Computed values

| Formula | Symmetry | System | Theory | Remark | Result |
|---|---|---|---|---|---|
| (001)-oriented FeCoP surface | Pnma | top layer Fe, then P | DFT (r2SCAN) | - | vertical relaxation of surface iron (negative towards the centre of the slab) -0.06 angstrom |
| (010)-oriented ordered Cd₀.₇₅Zn₀.₂₅O surface | Pmn2₁ | top layer Cd₂O₂, then CdZnO | DFT (r2SCAN) | - | vertical relaxation of surface oxygen (negative towards the centre of the slab) -0.01 angstrom; vertical relaxation of surface cadmium (negative towards the centre of the slab) -0.32 angstrom |
| (010)-oriented AuAlSe₂ surface | Ibam | top layer Se, then AuAl | r²SCAN+rVV10 | - | cleavage energy per unit area 23.4 meV Å⁻²; mean tensile surface stress (τ11 + τ22)/2 0.3 N/m |
| Ta₃Ni₂₀B₆ | Fm-3m | dilute Si dopant | DFT (r2SCAN) | it replaces Ta | solution energy E_sol at solute saturation 0.34 eV; ΔV -3.7 Å³ per solute atom |
| (10-10)-oriented Rb₂ZrF₆ surface | P-3m1 | top layer RbF, then 2 F | DFT (r2SCAN) | - | γ_surf 0.21 J m⁻² |
| Fe3AlSi2 | P4/mmm | (100) surface, ending in half a plane of AlSi2 over 3 Fe | DFT (r2SCAN) | - | vertical relaxation of surface aluminum (negative towards the centre of the slab) -0.13 angstrom; vertical relaxation of surface silicon (negative towards the centre of the slab) -0.26 angstrom |
| AgMoO₂(PO₄) | P2₁/c | Cd dopant on an Ag site, atomic position 4e: 0.37, 0.7, 0.86 | r²SCAN with HSE06 band edges | further charges may be stable | (+/0) donor level above the valence band 2.29 eV; donor ionization energy (+/0) 1.06 eV |
| zircon-type YAsO₄ | - | vacant As site | hybrid DFT (HSE06) | further charges may be stable | (2+/+) double donor level above the valence band 1.54 eV; (2+/+) double donor level below the conduction band 4.57 eV; (+/−) transition level above the valence band 3.32 eV; (+/−) transition level below the conduction band 2.79 eV; (−/3−) transition level above the valence band 4.11 eV; (−/3−) transition level below the conduction band 2.00 eV |
| YScSe₃ | C2/m | Co dopant on a Sc site, Wyckoff site 2a, x = 0, y = 0, z = 0 | r²SCAN+rVV10 with HSE06 band edges | - | emission bandwidth at 300 K for electron capture by a center of charge 0 0.35 eV |
| (001)-oriented V₃CP surface | Cmcm | top layer V, then C and, on the other side, top layer VP, then V | DFT (r2SCAN) | - | mean surface excess energy per unit area 2.48 J m⁻²; directionally averaged mean tensile surface stress f 3.8 N/m |
| Tl₂HfSe₃ | P2₁/m | H interstitial | r²SCAN+rVV10 with HSE06 band edges | - | (+/−) transition level above the valence band 0.43 eV; (+/−) transition level below the conduction band 0.59 eV |
| Sr₂VN₃ | C2/c | C dopant on a N site, atomic position 4e: 0, 0.55, 0.25 | hybrid DFT (HSE06) | - | (+/0) donor level above the valence band 0.46 eV; donor ionization energy (+/0) 2.08 eV; acceptor ionization energy (0/−) 0.86 eV; (0/−) acceptor level below the conduction band 1.67 eV |
| (010)-oriented BaCaCrF₇ surface | P2/c | top layer a half layer of F, then 2 F, from the bulk band edges | r²SCAN+U | - | electron affinity 3.22 eV |
| Sr₆SnO₈ | Fm-3m | vacant O site, 24e (0.21, 0, 0), under optimal growth conditions for forming this defect | r²SCAN with HSE06 band edges | further charges may be stable | formation energy in the +2 charge state with the Fermi level at the valence band maximum -3.62 eV; formation energy in the +1 charge state with the Fermi level at the valence band maximum -1.14 eV; formation energy in the 0 charge state with the Fermi level at the valence band maximum 1.73 eV |
| La3AlO6 | Cmc21 | (110) surface, ending in O over La and O, from the bulk band edges | hybrid DFT (HSE06) | - | electron affinity -0.19 eV |
| Zr₃Ti₂Ga₃ | P6₃/mcm | dilute Al dopant | DFT (r2SCAN) | it replaces Ga; with a chemical potential of -1.44 eV for the replaced atom | solution enthalpy referenced to the pure solute element -0.94 eV |
| alpha-Al₂O₃ | R-3c | La-C pair (La_{Al}–C_{Al}) | PBE0 | C_Al–La_Al(-3) has rearranged away from the named sites | (2−/3−) triple acceptor level above the valence band 6.72 eV |
| (10-10)-oriented Y₂AgCuO₄ surface | P-6m2 | top layer AgO₂, then 2 Y, from the bulk band edges | DFT (r2SCAN) | - | IP 4.91 eV |
| (010)-oriented BiZrO₄ surface | P-1 | top layer a half layer of O, then a half layer of O and Bi | DFT (r2SCAN) | - | vertical relaxation of surface oxygen (negative towards the centre of the slab) -1.83 angstrom |
| α-AlF3 | R-3c | Co on Al's site | DD-RSH-CAM | - | acceptor ionization energy (0/−) 8.17 eV; (0/−) acceptor level below the conduction band 7.31 eV |
| NbSeS | P6₃/mmc | statistically disordered mixed crystal | r²SCAN+rVV10 | - | mean nearest-neighbor Nb–Se bond distance 2.61 angstrom; mean nearest-neighbor Nb–S bond distance 2.48 angstrom |
| (Ti₀.₇₃₈Hf₀.₂₆₂)₂Cu | I4/mmm | statistically disordered mixed crystal | DFT (r2SCAN) | - | volume per atom 16.1 Å^3/atom |
| α-quartz GeO₂ | - | Y-Si pair (Y_{Ge}–Si_{Ge}) | hybrid DFT (HSE06) | Si_Ge–Y_Ge can rearrange into a lower defect; Y_Ge can rearrange into a lower defect | E_bind (Si_{Ge}⁰ + Y_{Ge}⁰ ⇌ (Si_{Ge}-Y_{Ge})⁰, positive means attraction) 0.11 eV; E_bind (Si_{Ge}⁰ + Y_{Ge}⁻ ⇌ (Si_{Ge}-Y_{Ge})⁻, positive means attraction) 0.06 eV |
| Mg₀.₇₅Zn₀.₂₅SiN₂ | Pna2₁ | statistically disordered mixed crystal | DFT (r2SCAN) | - | formation energy per atom -1.27 eV atom⁻¹ |